alpha-LiAlO2 (R-3m) by G₀W₀@r2SCAN => excess of the least direct gap over the band gap by G0W0 from r2SCAN 0.11 eV